Simulation summary

Crystal & Symmetry & System & Functional & Remark & Result & observed \\
\hline
As$_{2}$BaMg$_{2}$ & I4/mmm & - & r2SCAN & without LO-TO splitting & highest-frequency Γ mode without LO–TO splitting 308 cm^-1 & - \\
Hf3CN2 & I4/mmm & - & PBEsol & - & bulk resistivity at room temperature 11.5 micro-ohm cm & - \\
33R-CSi & R3m & biaxial ε$_{∥}$ = -0.5%, (11-20) plane & PBEsol & - & calculated energy gap 1.82 eV & unstrained CSi (33R, R3m): band gap = 3.0 eV (4.2 K) \\
Al$_{2}$GaInP$_{4}$ & P-4m2 & - & r2SCAN & - & lowest zone-center optical phonon frequency (negative if imaginary) 74.42 cm^-1; κ$_{l}$,avg (300 K) 33.09 W m-1 K-1; basal-plane (⊥ c) lattice thermal conductivity at T = 300 K 38.20 W m-1 K-1; phonon thermal conductivity along the c-axis at 300 K 22.88 W m-1 K-1; directionally averaged lattice thermal conductivity at 300 K without isotope scattering 33.49 W m-1 K-1 & - \\